a single Sn adatom at an A step (with a square microfacet) of Cu(111) was studied in RPBE (remark: the same calculation in r2SCAN+rVV10 missed its lab check on barriers), where its energy barrier for adatom hops across the upper terrace equals 0.034 eV, its E_a for hopping along the step foot equals 0.207 eV, its E_hop for descent over the step (from the upper edge) equals 0.456 eV, its saddle-point energy for hopping down the step relative to the terrace-diffusion saddle point equals 0.378 eV, its descent saddle-point energy for the exchange mechanism, relative to the upper-edge adsorption site equals 0.180 eV and its Ehrlich-Schwoebel (ES) barrier, exchange mechanism, as descent saddle minus terrace saddle equals 0.103 eV.
Within r²SCAN+rVV10, one Mg adatom at the triangular-microfaceted B step of the Ag(111) surface (remark: this method missed its lab check on barriers) is found to have an energy barrier for adatom hops across the upper terrace of 0.039 eV, an E_a for hopping along the step foot of 0.198 eV, an E_hop for descent over the step (from the upper edge) of 0.328 eV, a saddle-point energy for hopping down the step relative to the terrace-diffusion saddle point of 0.312 eV, a descent saddle-point energy for the exchange mechanism, relative to the upper-edge adsorption site of 0.120 eV and an Ehrlich-Schwoebel (ES) barrier, exchange mechanism, as descent saddle minus terrace saddle of 0.104 eV.
an isolated Ta adatom at a close-packed step edge of V(110) was studied in RPBE (remark: the same calculation in r2SCAN+rVV10 missed its lab check on barriers; the adatom is metastable, as it's lower once it enters or rearranges the surface), where its energy barrier for adatom hops across the upper terrace equals 0.220 eV, its E_a for hopping along the step foot equals 0.268 eV, its E_hop for descent over the step (from the upper edge) equals 1.603 eV, its saddle-point energy for hopping down the step relative to the terrace-diffusion saddle point equals 1.500 eV, its descent saddle-point energy for the exchange mechanism, relative to the upper-edge adsorption site equals 0.103 eV and its Ehrlich-Schwoebel (ES) barrier, exchange mechanism, as descent saddle minus terrace saddle equals 0.000 eV.